First-principles data

| Compound | System | Method | Remark | Result |
|---|---|---|---|---|
| Rh(CH2CHCH2)(CO)2 + O → Rh(CH2CHCH2)(CO) + CO2 reaction with all species adsorbed on Rh(100) | - | harmonic transition-state theory on RPBE//rev-vdW-DF2 | the saddle is only one stage's, and another may be higher; DFT didn't follow the whole path | log10 of the forward rate constant in s⁻¹ (200 °C, per site at unit coverages) 1.0; log10 of the forward rate constant in s⁻¹ (300 °C, per site at unit coverages) 3.0; log10 of the forward rate constant in s⁻¹ (400 °C, per site at unit coverages) 4.4; log10 of the backward rate constant in s⁻¹ (300 °C, per site at unit coverages) 7.9 |
| the reaction Si2Cl6* → SiCl2SiCl3* + Cl* on Si-terminated CoSi2(111) precovered with 8.1 Cl per nm² | 1.12 nm² cell | harmonic transition-state theory on r2SCAN+rVV10//rev-vdW-DF2 | the same calculation in rev-vdW-DF2 missed its lab check on clean surfaces' barriers; the surface itself rearranges; the saddle has no imaginary mode on a rigid slab; the layer rearranges into a higher form than its reference, and a lower one may exist; the saddle is mainly another motion than the bond's breaking; may be too fast, as any rise to the separated fragments isn't counted | log10 of the forward rate constant in s⁻¹ (200 °C) -33.1; log10 of the forward rate constant in s⁻¹ (300 °C) -25.3; log10 of the forward rate constant in s⁻¹ (400 °C) -19.8 |
| C2H4 + O → CH2CH + OH reaction with all species adsorbed on Ir(100) | - | harmonic transition-state theory on optB88-vdW//rev-vdW-DF2 | the same calculation in rev-vdW-DF2 missed its lab check on barriers | log10 of the forward rate constant in s⁻¹ (200 °C, per site at unit coverages) 2.7; log10 of the forward rate constant in s⁻¹ (300 °C, per site at unit coverages) 4.4; log10 of the forward rate constant in s⁻¹ (400 °C, per site at unit coverages) 5.6; log10 of the backward rate constant in s⁻¹ (300 °C, per site at unit coverages) 1.7 |
| SiFI3(ads) → SiI3(ads) + F(ads) on tetragonal MoSi2(110) (Mo/Si termination) | - | harmonic transition-state theory on RPBE//rev-vdW-DF2 | the saddle has no imaginary mode on a rigid slab; it probably has a faster way to split; an earlier saddle may be higher | log10 of the forward rate constant in s⁻¹ (200 °C) 5.2; log10 of the forward rate constant in s⁻¹ (300 °C) 6.5; log10 of the forward rate constant in s⁻¹ (400 °C) 7.4; log10 of the backward rate constant in s⁻¹ (300 °C, per site at unit coverages) 7.0; log10 of the reaction probability per collision from the gas (300 °C) 0.0 |
| AlI3* → AlI2* + I* on Al/Ni-terminated NiAl(110) with 3.7 Cp/nm² preadsorbed | 1.64 nm² cell | harmonic transition-state theory on rev-vdW-DF2 | this method missed its lab check on clean surfaces' barriers; an adsorbed state may be short-lived; it may split as it lands; the barrier may be too high, as the path starts above the reactants' lowest state; the saddle has no imaginary mode on a rigid slab; may be too fast, as any rise to the separated fragments isn't counted | log10 of the forward rate constant in s⁻¹ (200 °C) -4.4; log10 of the forward rate constant in s⁻¹ (300 °C) -1.5; log10 of the forward rate constant in s⁻¹ (400 °C) 0.6 |
| reaction Ni(EtCp)* + H* → Ni* + EtCpH* on Ni/Si-terminated NiSi(010) (axes b < a < c) | EtCpH: 1-ethylcyclopentadiene | harmonic transition-state theory on r2SCAN+rVV10//rev-vdW-DF2 | the same calculation in rev-vdW-DF2 missed its lab check on barriers; the surface itself rearranges; only an estimate, as no saddle converged | log10 of the forward rate constant in s⁻¹ (200 °C, per site at unit coverages) -13.7; log10 of the forward rate constant in s⁻¹ (300 °C, per site at unit coverages) -8.9; log10 of the forward rate constant in s⁻¹ (400 °C, per site at unit coverages) -5.5; log10 of the backward rate constant in s⁻¹ (300 °C, per site at unit coverages) -10.0 |
| reaction Si3H8* + Cl* → SiH3SiH2SiH2* + HCl* on Ni-terminated δ-Ni2Si(100) (axes b < a < c) precovered with 5.7 Cl per nm² | 1.05 nm² cell | harmonic transition-state theory on RPBE//rev-vdW-DF2 | an adsorbed state may be short-lived; it may split as it lands; the barrier may be too high, as the path starts above the reactants' lowest state; the layer rearranges into a higher form than its reference, and a lower one may exist; close to its periodic image, so may depend on the cell's size | log10 of the forward rate constant in s⁻¹ (200 °C, per site at unit coverages) -12.3; log10 of the forward rate constant in s⁻¹ (300 °C, per site at unit coverages) -8.1; log10 of the forward rate constant in s⁻¹ (400 °C, per site at unit coverages) -5.1 |
| the reaction cyclo[CH(SiI3)CHCHCHCH]* → cyclo[CH(SiI2)CHCHCHCH]* + I* on Si/Ti-terminated C54-TiSi2(131) (axes a < b < c) | - | harmonic transition-state theory on optB88-vdW//rev-vdW-DF2 | the same calculation in rev-vdW-DF2 missed its lab check on barriers; close to its periodic image, so may depend on the cell's size; it probably has a faster way to split | log10 of the forward rate constant in s⁻¹ (200 °C) 12.1; log10 of the forward rate constant in s⁻¹ (300 °C) 12.1; log10 of the forward rate constant in s⁻¹ (400 °C) 12.1; log10 of the backward rate constant in s⁻¹ (300 °C, per site at unit coverages) -6.4; log10 of the reaction probability per collision from the gas (300 °C) 0.0 |
| the reaction Co(iPr-dad)2* → Co(iPr-dad)* + iPr-dad* on Co/Si-terminated CoSi(100) precovered with 3.8 I per nm² | 1.56 nm² cell, iPr-dad: 1,4-diisopropyl-1,4-diazabutadiene | harmonic transition-state theory on r2SCAN+rVV10//rev-vdW-DF2 | the same calculation in rev-vdW-DF2 missed its lab check on clean surfaces' barriers; the energy of spin polarization is rev-vdW-DF2's; the barrier may be too high, as the path starts above the reactants' lowest state; the search may have missed a lower arrangement of the layer; a lower path may have been missed; DFT didn't follow the whole path; the slab's lower magnetic state isn't used; may be too fast, as any rise to the separated fragments isn't counted | log10 of the forward rate constant in s⁻¹ (200 °C) -1.6; log10 of the forward rate constant in s⁻¹ (300 °C) 0.9; log10 of the forward rate constant in s⁻¹ (400 °C) 2.7 |
| step AlH(CH3)2* + CuI* → AlH(CH3)2I* + Cu* on the η2-CuAl(001) surface terminated by Al/Cu (setting b < c < a) | - | harmonic transition-state theory on r2SCAN+rVV10//rev-vdW-DF2 | the same calculation in rev-vdW-DF2 missed its lab check on barriers | log10 of the forward rate constant in s⁻¹ (200 °C, per site at unit coverages) -1.1; log10 of the forward rate constant in s⁻¹ (300 °C, per site at unit coverages) 1.4; log10 of the forward rate constant in s⁻¹ (400 °C, per site at unit coverages) 3.2; log10 of the backward rate constant in s⁻¹ (300 °C, per site at unit coverages) 8.1 |
| the reaction CN* → C* + N* on Al/Ru-terminated RuAl(110) | - | harmonic transition-state theory on optB88-vdW//rev-vdW-DF2 | the same calculation in rev-vdW-DF2 missed its lab check on barriers; the surface itself rearranges | log10 of the forward rate constant in s⁻¹ (200 °C) -2.8; log10 of the forward rate constant in s⁻¹ (300 °C) -0.2; log10 of the forward rate constant in s⁻¹ (400 °C) 1.7; log10 of the backward rate constant in s⁻¹ (300 °C, per site at unit coverages) -4.8 |
| Mo((CH3)3CN)2Cl2* → Mo((CH3)3CN)Cl2* + (CH3)3CN* on Mo(110) with 11.4 H nm⁻² preadsorbed | 1.75 nm² cell | harmonic transition-state theory on rev-vdW-DF2 | this method missed its lab check on clean surfaces' barriers; may be too fast, as any rise to the separated fragments isn't counted | log10 of the forward rate constant in s⁻¹ (200 °C) 5.6; log10 of the forward rate constant in s⁻¹ (300 °C) 6.7; log10 of the forward rate constant in s⁻¹ (400 °C) 7.4; log10 of the reaction probability per collision from the gas (300 °C, if the layer doesn't block it) 0.0 |
| formation of NH2NH* and HBr* from N2H4* and Br* on the (001) facet of β-Mo2N terminated by both molybdenum and nitrogen | - | harmonic transition-state theory on RPBE//rev-vdW-DF2 | a lower minimum lies just before the saddle; no saddle, and the path may rise further | log10 of the forward rate constant in s⁻¹ (200 °C, per site at unit coverages) -1.9; log10 of the forward rate constant in s⁻¹ (300 °C, per site at unit coverages) 0.9; log10 of the forward rate constant in s⁻¹ (400 °C, per site at unit coverages) 2.9 |
| reaction Al(CH3)3* → Al(CH3)2* + CH3* on Al-terminated γ-TiAl(110) precovered with 8.8 CH3 per nm² | 1.37 nm² cell | harmonic transition-state theory on optB88-vdW//rev-vdW-DF2 | the same calculation in rev-vdW-DF2 missed its lab check on clean surfaces' barriers; the surface itself rearranges; an adsorbed state may be short-lived; it may split as it lands; the layer has a lower arrangement that the search missed; the saddle has no imaginary mode on a rigid slab; the layer rearranges into a higher form than its reference, and a lower one may exist; the search may have missed a lower arrangement of the layer; may include a further rebuilding of the surface; the layer is metastable; may be too fast, as any rise to the separated fragments isn't counted | log10 of the forward rate constant in s⁻¹ (200 °C) -18.0; log10 of the forward rate constant in s⁻¹ (300 °C) -13.3; log10 of the forward rate constant in s⁻¹ (400 °C) -10.0 |
| splitting of surface-bound Al(N(CH3)2) into Al and N(CH3)2 adsorbates on a Ni2Al3(10-11) slab terminated by a layer of aluminum | - | harmonic transition-state theory on RPBE//rev-vdW-DF2 | - | log10 of the forward rate constant in s⁻¹ (200 °C) 6.5; log10 of the forward rate constant in s⁻¹ (300 °C) 7.7; log10 of the forward rate constant in s⁻¹ (400 °C) 8.6; log10 of the backward rate constant in s⁻¹ (300 °C, per site at unit coverages) 2.0 |
| reaction AlH3(N(CH3)3)* → AlH2(N(CH3)3)* + H* on Ru(0001) precovered with 1.3 hfac per nm² | 1.59 nm² cell, hfac: hexafluoroacetylacetonate | harmonic transition-state theory on rev-vdW-DF2 | this method missed its lab check on clean surfaces' barriers; it may split as it lands; may be too fast, as any rise to the separated fragments isn't counted | log10 of the forward rate constant in s⁻¹ (200 °C) 12.9; log10 of the forward rate constant in s⁻¹ (300 °C) 13.0; log10 of the forward rate constant in s⁻¹ (400 °C) 13.1 |